Crystal; Case; Method; Remark; Molecular adsorption energy (negative if bound) [eV]
amorphous SiO2 with 4.1 OH per nm²; "HfCl4 adsorbed on a full inhibitor layer of 2,2,6,6-tetramethyl-3,5-heptanedione (enol) (bound by Hthd + OH* → C11H19O2* + H2O; 1.4 per nm²), 1.45 nm² cell"; ωB97M-V//r2SCAN+rVV10; "not checked against measurements; one patch of a glass that a learned potential made; the reference layer relaxed to a lower form; the slab has a lower form"; -1.13